Simulation summary

Crystal & Space group & System & Method & Remark & Result \\
\hline
U4Tc7Ge6 & Im-3m & (110) surface, ending in U2TcGe2 over 2 Tc & r2SCAN & - & work function 3.48 eV \\
orthorhombic GaLaSr$_{2}$O$_{5}$ & Fmmm, no. 69 & H at an interstitial site, in the growth that favours it most & r2SCAN with HSE06 band edges & - & formation energy with Fermi level in mid gap 0.66 eV \\
Ti5NiSb3 & P63/mcm & dilute In solute & r2SCAN & it replaces Ni & heat of solution at saturation 0.22 eV; change of volume 11.7 Å³ per solute atom \\
AsBiIr$_2$Ti$_2$ & #6 & nitrogen dopant on an arsenic site, Wyckoff site 1a, x = 0.99, y = 0, z = 0.51 & HSE06 & - & transition level above valence band (-2/-3) 0.71 eV; transition level below conduction band (-2/-3) 0.53 eV \\